First-principles data

## a-InGaZnO4 (cooling rate 3 K/ps), O atom (bonded to 1 In, 1 Ga and 1 Zn at 1.87 to 2.12 Å), defect-free, melt-quenched sample 3
HSE06 on r2SCAN geometries results
remark: such values missed their lab check; a learned potential made the glass
¹⁷O quadrupolar coupling constant C_Q: 3.44 MHz

## non-crystalline In–Ga–Zn oxide with [In]:[Ga]:[Zn] = 1:4:1, O atom (bonded to 2 In and 2 Ga; 3.55 Å from the defect) at an O vacancy holding two H (charge +2; as one H on metal and a hydroxyl; the missing O was bonded to 3 Ga; nearest metals Ga at 1.8 Å, Ga at 2.4 Å, Ga at 2.8 Å, Ga at 2.9 Å and Ga at 3.1 Å)
r2SCAN results
remark: such values missed their lab check; a learned potential made the glass; the sign means little, as η is near 1
¹⁷O quadrupolar coupling constant C_Q: -2.08 MHz
η (EFG): 0.95